{"formula": "Ga4S4TeSe", "sg": "Imm2, orthorhombic", "xc": "PBEsol+D3(BJ)", "remark": "doubtful: it includes the strain energy of another functional's geometry", "alloy formation enthalpy from the I41md parent compounds Ga2S2Te and Ga2S2Se [meV atom⁻¹]": 1.865}